| crystal | case | method | remark | result |
|---|---|---|---|---|
| breaking of the Si-N bond in a cluster model of SiCN, SiF3-N(CH3)SiH3, on reaction with OH⁻ in the aqueous phase | 3 added explicit waters, c(etchant) = 1 mol/L, along the associative path | ωB97M-V/C-PCM//B3LYP-D4 | this method missed its lab check; ωB97M-V's Si-N barriers are far below those from measured etch rates | activation free energy at 25 °C (largest rise from the reactants or any earlier minimum) 45.7 kJ mol⁻¹; log10 k (Eyring, per bond, k in s⁻¹, 25 °C, 1 M etchant) 4.8 |
| water attack on the Si-O linkage in the Si(OSiH3)3-OH cluster (a model of SiO2), assisted by NH4⁺, in aqueous solution | 3 extra explicit H2O, [etchant] = 1 M, associative alternative to the lowest pathway found | ωB97M-V/C-PCM//B3LYP-D4 | this method missed its lab check | activation free energy at 25 °C (largest rise from the reactants or any earlier minimum) 110.6 kJ mol⁻¹ |
| aqueous oxidation of the Ge-Si bond of Ge(OH)2-Si on an edge of a ten-atom cage cut from silicon and capped with H, as on a (100) face, with Si elsewhere (a cluster model of SiGe) by H2O2 | stepwise oxidation mechanism, 3 additional explicit waters, etchant concentration 1 mol/L | ωB97M-V/SMD//B3LYP-D4 | this method missed its lab check; ωB97M-V's barriers for Ge and SiGe are far above those from measured etch rates | activation free energy at 25 °C (largest rise from the reactants or any earlier minimum) 84.6 kJ mol⁻¹; log10 k (Eyring, per bond, k in s⁻¹, 25 °C, 1 M etchant) -2.0; base-10 logarithm of the second-order rate constant per bond in L/(mol·s) from the Eyring equation at 25 °C and infinite dilution -2.0 |
| aqueous-phase hydrolysis of the Si-O linkage by water in the Si(OSiH3)(OH)2-OSiH3 cluster representing SiO2 | no added explicit waters, c(etchant) = 1 mol dm⁻³, via an associative pathway | PBE0-D3(BJ)/SMD//B3LYP-D4 | this method missed its lab check | activation free energy at 25 °C (largest rise from the reactants or any earlier minimum) 140.1 kJ mol⁻¹; log10 of the per-bond transition state theory rate in s⁻¹ at 25 °C in pure H2O -11.8 |
| breaking of the Sc-O bond in a cluster model of Sc2O3, ScCl2(H2O)-OSc(OH)2(H2O), on reaction with HCl in the aqueous phase | 3 more waters included explicitly, 1 mol dm⁻³ etchant with its components already associated, metal first takes up the new ligand | ωB97M-V/SMD//B3LYP-D4 | this method missed its lab check; the metal has fewer neighbors than in many solids, so may react far more easily than its film; the metal may hold too few waters; ωB97M-V's barriers on metals are below measured ones; forms with a further bridge, which can be much lower, were left out | activation free energy at 25 °C (largest rise from the reactants or any earlier minimum) 62.1 kJ mol⁻¹; log10 of the per-bond transition state theory rate in s⁻¹ at 25 °C with 1 M preformed etchant complex 1.9 |
| breaking of the In-O bond in a cluster model of In2O3, InCl2(H2O)-OIn(OH)2(H2O), on reaction with OH⁻ in the aqueous phase | 3 extra explicit H2O, [etchant] = 1 M, hydrolysis pathway | ωB97M-V/C-PCM//B3LYP-D4 | this method missed its lab check; the metal has fewer neighbors than in many solids, so may react far more easily than its film; the metal may hold too few waters; ωB97M-V's barriers on metals are below measured ones; forms with a further bridge, which can be much lower, were left out | activation free energy at 25 °C (largest rise from the reactants or any earlier minimum) 33.0 kJ mol⁻¹; log10 k (Eyring, per bond, k in s⁻¹, 25 °C, 1 M etchant) 7.0 |
| aqueous oxidation of the Si-As bond of Si(OH)3-AsH2 (a cluster model of arsenic-doped silicon) by peracetic acid | 3 further explicit waters, etchant at 1 mol/L, a second alternative to the lowest path found, multistep oxidation | LC-ωPBE-D3(BJ)/SMD//B3LYP-D4 | this method missed its lab check | activation free energy at 25 °C (largest rise from the reactants or any earlier minimum) 104.0 kJ mol⁻¹ |
| hydrolytic cleavage of the Si-O linkage of Si(CF3)(OH)2-OSiH3 by water, assisted by H3PO4(aq) (cluster model, low-k film or silane monolayer) | 3 extra explicit H2O, [etchant] = 1 M, associative alternative to the lowest pathway found | LC-ωPBE-D3(BJ)/SMD//B3LYP-D4 | this method missed its lab check | activation free energy at 25 °C (largest rise from the reactants or any earlier minimum) 52.3 kJ mol⁻¹ |
| aqueous cleavage of the Zn-O bond of Zn(OH)(H2O)2-OZn(OH)(H2O)2 (a cluster model of an oxide of In, Ga, Zn or Sn, such as IGZO or ITO) by NH2OH (by its O) | pathway other than the lowest located, new ligand first coordinates at the metal center, 3 additional waters treated explicitly, 1 molar etchant | ωB97M-V/SMD//B3LYP-D4 | this method missed its lab check; the metal has fewer neighbors than in many solids, so may react far more easily than its film; the metal may hold too few waters; ωB97M-V's barriers on metals are below measured ones; forms with a further bridge, which can be much lower, were left out | activation free energy at 25 °C (largest rise from the reactants or any earlier minimum) 36.2 kJ mol⁻¹ |
| the aqueous cleavage of the Si-N bond of Si(NH2)2(OH)-NHSiH3 (a cluster model of silicon nitride) by acid hydrolysis with H3O⁺ | 1 further explicit water, etchant at 1 mol/L, an alternative to the lowest path found, associative path | ωB97M-V/C-PCM//B3LYP-D4 | this method missed its lab check; with so few waters the barrier may be far off; ωB97M-V's Si-N barriers are far below those from measured etch rates | activation free energy at 25 °C (largest rise from the reactants or any earlier minimum) 110.4 kJ mol⁻¹ |
| the aqueous cleavage of the Si-C bond of SiF3-CH2OH (a cluster model of a low-k film, as made or after a plasma) by acid hydrolysis with H3O⁺ | 3 further explicit waters, etchant at 1 mol/L, associative path | ωB97M-V/C-PCM//B3LYP-D4 | this method missed its lab check; probably too high, as the hydronium must stay beside the bond | activation free energy at 25 °C (largest rise from the reactants or any earlier minimum) 184.7 kJ mol⁻¹; log10 k (Eyring, per bond, k in s⁻¹, 25 °C, 1 M etchant) -19.6 |
| the aqueous oxidation of the Si-B bond of Si(OH)3-BH3⁻ (a cluster model of boron-doped silicon) by HO2⁻ | 3 further explicit waters, etchant at 1 mol/L, one-step oxidation | r²SCAN-D4/SMD//B3LYP-D4 | this method missed its lab check; continuum solvation is poor at so high a charge | activation free energy at 25 °C (largest rise from the reactants or any earlier minimum) 37.5 kJ mol⁻¹; log10 k (Eyring, per bond, k in s⁻¹, 25 °C, 1 M etchant) 6.2 |
| the aqueous oxidation of the Si-Si bond of SiF3-SiH(SiH3)2 (a cluster model of silicon) by H2O2 | 3 further explicit waters, etchant at 1 mol/L, multistep oxidation | r²SCAN-D4/SMD//B3LYP-D4 | this method missed its lab check | activation free energy at 25 °C (largest rise from the reactants or any earlier minimum) 27.5 kJ mol⁻¹; log10 k (Eyring, per bond, k in s⁻¹, 25 °C, 1 M etchant) 8.0 |
| aqueous cleavage of the Mo-O bond of MoO2(OH)-OMoO2OH (a cluster model of MoO3) by oxalic acid | 3 additional explicit H₂O, etchant at 1 mol L⁻¹, path starting with binding of the new group at the metal center | ωB97M-V/C-PCM//B3LYP-D4 | this method missed its lab check; rough, as its top isn't a saddle; the metal has fewer neighbors than in many solids, so may react far more easily than its film; the metal may hold too few waters; ωB97M-V's barriers on metals are below measured ones; forms with a further bridge, which can be much lower, were left out | activation free energy at 25 °C (largest rise from the reactants or any earlier minimum) 34.7 kJ mol⁻¹; log10 k (Eyring, per bond, k in s⁻¹, 25 °C, 1 M etchant) 6.7 |
| Si-N cleavage reaction in silicon nitride wet etching by aqueous H2F3⁻ (model cluster SiH(OH)2-NHSiH3) | 3 added explicit waters, c(etchant) = 1 mol/L, along the associative path | r²SCAN-D4/SMD//B3LYP-D4 | this method missed its lab check; ωB97M-V's Si-N barriers are far below those from measured etch rates | activation free energy at 25 °C (largest rise from the reactants or any earlier minimum) 38.2 kJ mol⁻¹; log10 k (Eyring, per bond, k in s⁻¹, 25 °C, 1 M etchant) 6.1 |
| breaking of the Si-O bond in a cluster model of SiO2, SiF3-OSiH3, on reaction with NH3 in the aqueous phase | 3 added explicit waters, c(etchant) = 1 mol/L, along the associative path | PBE0-D3(BJ)/SMD//B3LYP-D4 | this method missed its lab check; another of the molecules may react from a side branch more easily | activation free energy at 25 °C (largest rise from the reactants or any earlier minimum) 42.6 kJ mol⁻¹; log10 k (Eyring, per bond, k in s⁻¹, 25 °C, 1 M etchant) 5.3 |
| aqueous OH⁻ attack on the Si-H bond of Si(SiH3)F2-H, a cluster model of silicon, in the presence of N(CH3)4⁺ | microsolvated by 3 additional H2O, c(preassociated etchant) = 1 mol/L, associative path | ωB97M-V/C-PCM//B3LYP-D4 | this method missed its lab check; another path, with a much lower barrier, may be taken instead | activation free energy at 25 °C (largest rise from the reactants or any earlier minimum) 67.5 kJ mol⁻¹; log10 of the per-bond transition state theory rate in s⁻¹ at 25 °C with 1 M preformed etchant complex 1.0 |
| the aqueous cleavage of the Si-O bond of Si(OH)2F-OSiH3 (a cluster model of SiO2) by water | no further explicit waters, etchant at 1 mol/L, associative path | DLPNO-CCSD(T)/CBS//B3LYP-D4 plus ωB97M-V/SMD solvation | this method missed its lab check | activation free energy at 25 °C (largest rise from the reactants or any earlier minimum) 135.9 kJ mol⁻¹; log10 of the per-bond transition state theory rate in s⁻¹ at 25 °C in pure H2O -11.0 |
| the aqueous cleavage of the Si-O bond of Si(OH)3-OSi(OSiH3)3 (a cluster model of SiO2) by acid hydrolysis with H3O⁺ | 3 further explicit waters, etchant at 1 mol/L, associative path | PBE0-D3(BJ)/SMD//B3LYP-D4 | this method missed its lab check; probably too high, as the hydronium must stay beside the bond | activation free energy at 25 °C (largest rise from the reactants or any earlier minimum) 88.3 kJ mol⁻¹; log10 k (Eyring, per bond, k in s⁻¹, 25 °C, 1 M etchant) -2.7 |
| breaking of the Y-O bond in a cluster model of Y2O3, YF2(H2O)-OY(OH)2(H2O), on reaction with H3PO4 in the aqueous phase | pathway other than the lowest located, new ligand first coordinates at the metal center, 3 additional waters treated explicitly, 1 molar etchant | ωB97M-V/C-PCM//B3LYP-D4 | this method missed its lab check; the metal has fewer neighbors than in many solids, so may react far more easily than its film; the metal may hold too few waters; ωB97M-V's barriers on metals are below measured ones; forms with a further bridge, which can be much lower, were left out | activation free energy at 25 °C (largest rise from the reactants or any earlier minimum) 69.0 kJ mol⁻¹ |
| the aqueous cleavage of the Si-C bond of Si(OH)3-CH3 (a cluster model of a low-k organosilicate) by OH⁻ | 1 further explicit water, etchant at 1 mol/L, associative path | r²SCAN-D4/SMD//B3LYP-D4 | this method missed its lab check; B3LYP-D4 and ωB97M-V disagree, so the saddle may be misplaced; with so few waters the barrier may be far off | activation free energy at 25 °C (largest rise from the reactants or any earlier minimum) 112.6 kJ mol⁻¹; log10 k (Eyring, per bond, k in s⁻¹, 25 °C, 1 M etchant) -6.9 |
| the aqueous cleavage of the Si-Si bond of SiF-Si at a corner of a ten-atom cage cut from silicon and capped with H, as on a (111) face (a cluster model of silicon) by acid hydrolysis with H3O⁺ | 3 further explicit waters, etchant at 1 mol/L, an alternative to the lowest path found, direct path with no adduct | LC-ωPBE-D3(BJ)/SMD//B3LYP-D4 | this method missed its lab check; a structure keeps a stray imaginary mode; probably too high, as the hydronium must stay beside the bond | activation free energy at 25 °C (largest rise from the reactants or any earlier minimum) 183.1 kJ mol⁻¹ |
| Si–O bond cleavage in SiF3-OTi(OH)3 (titanium silicate cluster model) by H3PO4 in aqueous solution | 3 added explicit waters, c(etchant) = 1 mol/L, along the associative path | r²SCAN-D4/SMD//B3LYP-D4 | this method missed its lab check; the vibrations don't confirm a saddle; the metal has fewer neighbors than in many solids, so may react far more easily than its film; the metal may hold too few waters; forms with a further bridge, which can be much lower, were left out | activation free energy at 25 °C (largest rise from the reactants or any earlier minimum) 46.0 kJ mol⁻¹; log10 k (Eyring, per bond, k in s⁻¹, 25 °C, 1 M etchant) 4.7 |
| reaction of H3O⁺(aq) with the SiGe model cluster Ge(SiH3)3-OH that hydrolyzes the Ge–O bond | 3 added explicit waters, c(etchant) = 1 mol/L, along the associative path | LC-ωPBE-D3(BJ)/SMD//B3LYP-D4 | this method missed its lab check | activation free energy at 25 °C (largest rise from the reactants or any earlier minimum) 36.1 kJ mol⁻¹; log10 k (Eyring, per bond, k in s⁻¹, 25 °C, 1 M etchant) 6.5 |